DFT results

Formula	Functional	Minimum adsorbate–surface Al–Rh distance [angstrom]	Minimum adsorbate–surface C–Rh distance [angstrom]	Longest Al-C bond length in the adsorbate [angstrom]
Al(CH3)3 adsorbed on Rh(100)	rev-vdW-DF2	2.39	2.16	2.31